First-principles data

Calculations on an Os atom occupying a Zr lattice site (Os_Zr) in monoclinic zirconia (charge -3, spin 1/2, about C1 symmetry, nucleus: Zr with 7 O at 2.10 to 2.25 Å, 2.9 Å from the atom with the most spin) with DD-PBE0 on HSE06 geometries (remark: this charge is never the stable one) yield a net spin within the atom's Voronoi cell of -0.032 electrons.
With r2SCAN, we obtain for a Pt atom occupying a Ti lattice site (Pt_Ti) in rutile titanium dioxide in P4_2/mnm (charge -2) (remark: the ground state's spin is unsure) a mean Bader charge per atom for 4 O atoms lying 2.0 Å from the defect center of -1.06 e, a mean Bader charge per atom for 2 O atoms lying 2.1 Å from the defect center of -1.06 e, a mean Bader charge per atom for 2 Ti atoms lying 3.0 Å from the defect center of 2.32 e, a mean Bader charge per atom for 4 O atoms lying 3.5 Å from the defect center of -1.18 e and a mean Bader charge per atom for 4 Ti atoms lying 3.6 Å from the defect center of 2.27 e.
With PW6B95-D3(BJ)//ωB97X-D3(BJ), we obtain for the gas-phase reaction CoCp(CO)2 + SiF(OSiH3)3 → CoF(CO)2 + Si(OSiH3)3(cyclo[CHCHCHCHCH]) (second reactant: a molecular model of a fluoride; surface modeled: silica) (remark: not checked against measurements; another of the model's groups binds in the highest saddle, which may lie too low) a H(TS) − ΣH(isolated starting reactants) at 298 K for step 1 of 2 on the singlet path of 194.2 kJ mol⁻¹.
Calculations on F on O's site next to La on Hf's site in monoclinic HfO2 in P21/c (charge -1, spin 1/2, on the O site with 3 Hf at a mean 2.08 Å, about C1 symmetry, nucleus: Hf with 6 O at 2.07 to 2.28 Å and 1 F at 2.12 Å, with the most spin) with HSE06 (remark: this charge is never the stable one) yield a net spin within the atom's Voronoi cell of 0.297 electrons, a Ns↑ − Ns↓ in the atom's PAW sphere of 0.002 electrons, a local p-channel spin population (PAW-sphere projection) of 0.003 electrons and an integrated d spin density inside the atomic PAW sphere of 0.260 electrons.
With HSE06, we obtain for a B atom occupying a Be lattice site (B_Be) in wurtzite beryllium oxide (net spin 1 μB at charge 0 and 0 μB at charge -1) (remark: one charge is never the lowest (negative U); such energies were too low in their lab check) a vertical emission energy for radiative electron capture at charge state 0 of 0.37 eV, a vertical optical transition energy for electron ionization at q = -1 of 5.37 eV, a classical (Franck-Condon) emission energy for radiative hole capture at charge -1 of 4.20 eV and an E_opt (vertical), hole photoionization to the valence band from charge 0 of 9.20 eV.
Calculations on the reaction Sn-O-H* + ZrCl4 → Sn-O-ZrCl3* + HCl (next cycle's ligand exchange; following O-H* + SnCl4 → O-SnCl3* + HCl and then O-SnCl3* + H2O → O-SnCl2(OH)* + HCl and then O-SnCl2(OH)* + H2O → O-SnCl(OH)2* + HCl and then O-SnCl(OH)2* + H2O → O-Sn(OH)3* + HCl; the grafted Sn is bonded to one O and one OH of the surface) on α-cristobalite SiO2(101) with 4.9 single silanols per nm² (1.63 nm² cell) with r²SCAN+rVV10 (remark: the starting surface has a lower form) yield a product bond length r(Zr–O) for the newly formed bond of 1.91 Å.
With HSE06, we obtain for interstitial Ti (Ti_i) in sphalerite (zinc sulfide) (with the pure elements as reservoirs) (remark: a lower state may be missing; a hybrid suits this metal reservoir poorly; not checked against measurements) a formation energy (EF = Eg/2) of 1.28 eV, an equilibrium charge state for a mid-gap Fermi level of 2 e, a defect formation energy ΔHD,q (q = +4, EF = EV) of -2.65 eV, a defect formation energy ΔHD,q (q = +3, EF = EV) of -2.59 eV, a defect formation energy ΔHD,q (q = +2, EF = EV) of -2.10 eV and a defect formation energy ΔHD,q (q = +1, EF = EV) of -0.13 eV.
Calculations on the decomposition of AlH(CH3)2* to AlH(CH3)* + CH3* on Cl-covered Al/Ir-terminated IrAl(110) at 7.8 Cl/nm² (1.02 nm² cell) with harmonic transition-state theory on r²SCAN+rVV10//rev-vdW-DF2 (remark: the same calculation in rev-vdW-DF2 missed its lab check on clean surfaces' barriers; an adsorbed state may be short-lived; it may split as it lands; the saddle has no imaginary mode on a rigid slab; the surface itself rearranges; the layer rearranges into a higher form than its reference, and a lower one may exist; the barrier may be too low, as DFT didn't follow the whole path) yield a log₁₀ of the forward rate constant kf (s⁻¹) at 200 °C of 7.6, a log₁₀ of the forward rate constant kf (s⁻¹) at 300 °C of 8.4 and a log₁₀ of the forward rate constant kf (s⁻¹) at 400 °C of 8.9.
With r²SCAN on HSE06 geometries, we obtain for As on N's site next to Fe on Ga's site in wurtzite GaN in P63mc (charge 0, spin 5/2, about C3v symmetry, nucleus: Ga with 3 N at 1.93 to 1.94 Å and 1 As at 2.27 Å, 3.8 Å from the atom with the most spin, mean of 3 alike) (remark: the isotropic part lacks core polarization; in a test radical the isotropic part was over 25% off the all-electron value) a Fermi contact term for ⁶⁹Ga of 7.40 MHz and an axial hyperfine coupling constant b of ⁶⁹Ga (with A∥ = a + 2b) of 1.62 MHz.
With r2SCAN, we obtain for the F–O complex (F_i–O_i) in zinc-blende Si0.5Ge0.5 in F-43m (an ordered alloy, charge +1, Cs symmetry, local vibrational mode: the highest of 5, mainly a stretch of Si-O) a kinetic energy distribution (KED) fraction for the O atom in the defect of 0.71, a kinetic energy distribution (KED) fraction for one silicon atom 1.61 Å from the defect's oxygen of 0.29 and an angle between ⟨100⟩ and the displacement of the defect O atom of 27 °.
With HSE06-D3//r²SCAN+rVV10, we obtain for C2H6 on Si(100)(2×1) with a single NH2 and a single H on each dimer, the NH2 groups aligned on one side of the row (coverage 0.85 per nm², intact) (remark: not checked against measurements) an adsorbate binding energy Eb (more negative = stronger binding) of -0.25 eV.
Calculations on an O atom (bonded to 2 In and 1 Ga; 3.51 Å from the defect) at an O vacancy (charge +2; the missing O was bonded to 1 In and 2 Ga; nearest metals Ga at 2.1 Å, In at 2.3 Å, Ga at 2.4 Å, Ga at 3.0 Å and In at 3.5 Å) in amorphous In-Ga oxide (In:Ga = 1:1) with r2SCAN (remark: such values missed their lab check; a learned potential made the glass) yield a ¹⁷O quadrupolar coupling constant C_Q of 5.25 MHz and a quadrupole asymmetry parameter η of 0.29.
Calculations on a Cr atom occupying an Al lattice site (Cr_Al) in ordered Ga0.75Al0.25P in P-43m (an ordered alloy) with r2SCAN yield a Bader charge on Cr for defect charge state q = +1 of 1.13 e, a Bader charge on Cr for defect charge state q = 0 of 1.12 e, a Bader charge on Cr for defect charge state q = -1 of 1.02 e and a Bader charge on Cr for defect charge state q = -2 of 0.85 e.
With rev-vdW-DF2//r²SCAN+rVV10, we obtain for the etch reaction SnF4(s) + C2H6(g) → SnF3(C2H5)(g) + HF(g) of SnF4 (bulk) in I4/mmm (remark: only r2SCAN+rVV10 has a lab check's verdict) a ΔE_overall per atom removed of 1.66 eV.
Calculations on a Ga atom (with a share of the trapped electrons; neighbours O at 1.90, 1.90 and 1.91 Å; nearest metal In at 2.76 Å; 1.7 Å from the defect) at an O vacancy holding one H (charge -1; as H on metal; the missing O was bonded to 1 In and 2 Ga; nearest metals Ga at 1.7 Å, Ga at 1.9 Å, In at 1.9 Å, In at 3.2 Å and In at 3.3 Å) in amorphous oxide of In and Ga in the atomic ratio 2:1 with r2SCAN (remark: a learned potential made the glass; it may ionize in a larger cell; metals trap two of the electrons, and in HSE06 such forms are almost never as stable as charge +1) yield a sphere-projected s population difference for the same atom (defective minus defect-free) of 0.10.
With B3LYP-D4/C-PCM, we obtain for the fourth transition state in the aqueous cleavage of the Ge-O bond of GeF3-OSiH3 (a cluster model of SiGe's oxide) by acid hydrolysis with H3O⁺ (3 further explicit waters, etchant at 1 mol/L, associative path; at this point: H transfer) a length of the Ge–O bond to the leaving group of 1.961 Å and an imaginary frequency magnitude of 394 cm⁻¹.